Calculated properties

Within HSE06 hybrid DFT, an As dopant on an Al site in 2H-AlN (net spin moment: 1 μB for charge +1, 0 μB for charge 0) (remark: one charge is never the lowest (negative U)) is found to have a trap level Et − Ev (+/0) of 2.94 eV and a trap depth Ec − Et (+/0) of 2.66 eV.
the aqueous equilibrium [Cd(C6H5O2)(H2O)4]⁺ ⇌ [Cd(C6H4O2)(H2O)3] + H2O + H⁺ (ligand, in any protonation state: catecholate) was studied in r²SCAN-D4/SMD//B3LYP-D4 with 12 explicit outer waters (remark: the same calculation in ωB97M-V/SMD missed its lab check; the method's mean absolute error on like measurements is 2.6 log units), where its acid dissociation exponent at 25 °C equals 4.4.
Within rev-vdW-DF2, the band of the O-H stretch of hydrogen-bonded OH bonded to two Hf (the lower in wavenumber of 2 such; one mode per cell) at the reacting site after the step O-H* + MoOCl4 → O-MoOCl3* + HCl on hydroxylated (-111) surface of monoclinic HfO2 with 2.3 terminal OH/nm² and 2.3 bridging OH/nm² (1.3 nm² supercell) (remark: not checked against measurements; other bonds also changed, which the equation doesn't show; the product may have lower forms) is found to have an out-of-plane IR intensity per cell of 82 km/mol.
Within RPBE, arsenic solute at the Σ3[1-10](111) symmetrical tilt grain boundary in body-centered cubic molybdenum (solute coverage of one atom per 0.69 nm²) (remark: only its sign in r2SCAN was checked against measurements) is found to have a ΔW_sep per solute atom (Rice-Wang), as-cleaved solute site, negative for embrittlement of -0.33 eV.
Within r²SCAN ΔSCF on HSE06 geometries, a Ga atom (bonded to 1 H at 1.54 Å and 3 N at 1.96 to 2.01 Å; bonded to the added H; 0.7 Å into the GaN from the interface) at an N vacancy with added 2 H (charge +1; 0.3 Å into the amorphous SiO2 from the interface) in a stack of SiO2/GaN(1-100) stack (remark: atoms' shifts narrowly missed their lab check; one small model of the interface; atoms move off their sites; a lower structure may be missing) is found to have a Ga 2p chemical shift relative to the same atom in the absence of the defect of 0.09 eV.
Within r2SCAN meta-GGA, an In atom (bonded to 5 O; 3.93 Å from the defect) at interstitial H (charge +1; as a hydroxyl; nearest metals Zn at 2.4 Å, In at 2.7 Å, In at 2.8 Å, In at 3.0 Å and In at 3.5 Å) in amorphous oxide of In and Zn in the atomic ratio 5:1 (remark: not checked against measurements; a learned potential made the glass; without the cell's charged background, about 0.2 eV higher per unit of positive charge; with the core hole its sign may differ) is found to have an In 1s binding energy shift without final-state effects, relative to the In average in the defect-free film of -0.14 eV and an In 1s binding energy shift in the initial-state approximation, relative to the same atom without the defect of -0.03 eV.
A Si dangling bond (backed by two Si and one Ge, a centre of the Pb family) near the interface of SiO2/Si0.75Ge0.25(001) strained to Si (0.9 Å into the Si0.75Ge0.25 from interface 1, total charge 0, reaction: Si-F + H2O → Si-OH + HF) was studied in HSE06 hybrid DFT (remark: one path at one site in one model; not checked against measurements), where its Ea,rev equals 0.96 eV.
the fourth transition state in the aqueous oxidation of the Si-B bond of SiH2(OH)-BH3⁻ (a cluster model of boron-doped silicon) by H2SO5 (3 further explicit waters, etchant at 1 mol/L, its parts already together, multistep oxidation; at this point: B-O forms, Si-B breaks, O-O breaks and 2 H transfers) was studied in ωB97M-V/SMD//B3LYP-D4 (remark: probably too high, as this functional overestimates saddles with a long O-O bond), where its Wiberg bond index (WBI) for the Si-B bond to the departing group equals 0.18, its net atomic charge of the silicon centre from intrinsic atomic orbitals equals 1.30 e and its q_IAO(leaving B) equals -0.36 e.
S diffusion along the Σ7 (21-30)[0001] symmetric tilt grain boundary in hcp Ru was studied in RPBE (remark: the same calculation in r2SCAN missed its lab check), where its ΔE_seg (reference: most stable solute site in bulk Ru, negative = segregation favored) equals -2.24 eV.
An O atom (bonded to 3 In and 1 Ga; 3.96 Å from the defect) at an O vacancy holding one H (charge +1; as H on metal; the missing O was bonded to 1 In, 1 Ga and 1 Zn; nearest metals Ga at 1.7 Å, In at 2.0 Å, Zn at 3.2 Å, Ga at 3.2 Å and In at 3.7 Å) in amorphous phase of In-Ga-Zn-O with 3:2:1 cation stoichiometry was studied in LAK on r²SCAN geometries (remark: such values missed their lab check; a learned potential made the glass; includes a lasting rearrangement of the glass), where its nuclear quadrupole coupling constant C_Q of ¹⁷O equals 2.06 MHz.
a shorted capacitor of wurtzite Al0.67Sc0.33N (0001) between Au(001) electrodes (8 cation planes thick, ordered alloy with zigzag chains of the rarer cation, fcc Au strained to fit the film, abrupt single-domain model, at the interface that the polarization points away from) was studied in r²SCAN+rVV10 (remark: not checked against measurements), where its interlayer spacing between the last cation layer of the film and the first electrode layer equals 2.59 Å, its first-layer buckling of the electrode equals 0.52 Å, its σ_Bader (electrode half next to the interface) equals 0.83 e/nm², its mean Bader charge on the outermost nitrogen atoms of the film equals -1.89 e and its signed distance from the film's outermost cation plane to its outermost nitrogen atom (outward positive) equals 0.54 Å.
The etch step (*O)SiF3 + CHF3(g) → *OCHF2 + SiF4(g) (CHF3 breaking the last Si-O back bond; once the site has reacted with 2 HF) on amorphous SiO2 with 4.1 F per nm² (at the Si that starts bonded to F at 1.56, F at 1.57, F at 1.57 and O at 1.60 Å, whose 1.60 Å bond breaks, 1.45 nm² cell) was studied in r²SCAN+rVV10 (remark: not checked against measurements; one patch of a glass that a learned potential made; one site of one small amorphous model; the surface is metastable, as it has a lower form), where its binding energy of the reactant to the surface (negative if bound) equals -0.34 eV, its energy of reaction for infinitely separated reactants and products equals 0.05 eV, its overall reaction energy at the best site identified (reactants and products both separated) equals -0.13 eV and its final-state energy relative to the separated reactants (products still adsorbed) equals -0.30 eV.
Within LAK on r²SCAN geometries, InAlP2 (P-4m2) with Be on 3.12% of the In sites (3.4×10²⁰ cm⁻³) (ordered alloy, periodic array of neutral dopants, at the undoped r2SCAN lattice, no spin-orbit coupling) (remark: not checked against measurements) is found to have a separation above the conduction band edge of the valley at 0.21 of the way from Γ to Z, undoped host of 0.137 eV, a doping-induced change in the energy of the conduction valley at 0.21 of the way along Γ→Z relative to the CBM of -0.009 eV, an energy of the R-point conduction-band valley above the conduction-band minimum (undoped host) of 0.323 eV and a change in the R-point conduction valley energy measured from the band edge due to doping of -0.014 eV.
SiH3N(CH3)2 adsorbed on Si-terminated CoSi2(111) precovered with 4.0 (Cp) per nm² (1.49 nm² cell) was studied in r²SCAN+rVV10//rev-vdW-DF2 (remark: the same calculation in rev-vdW-DF2 missed its lab check on clean surfaces; an adsorbed state may be short-lived; the layer has a lower arrangement that the search missed; the clean surface's cell may differ in width; it binds differently on the clean surface), where its weakening of adsorption relative to the clean surface (positive if weaker) equals 0.59 eV.
gaseous TeF2 (name: tellurium difluoride) was studied in binary-encounter-Bethe (BEB) theory on Hartree-Fock orbitals with an ωB97M-V threshold (remark: this method missed its lab check), where its maximum total electron ionization cross section σ_max equals 5.95 Å².
Within rev-vdW-DF2, diffusion of subsurface O toward the Si-terminated ZrSi2(021) surface (c shortest, b longest, 1.6 O atoms per nm², from the ground-state site at most 2.58 Å deep up to the ground-state surface site) (remark: not checked against measurements; a lower route may have been missed) is found to have an energy barrier for the entire pathway, neglecting zero-point vibrational energy of 0.89 eV, a barrier zero-point correction ΔZPE of -0.03 eV and a pre-exponential factor at 300 °C of 7.2e+12 s⁻¹.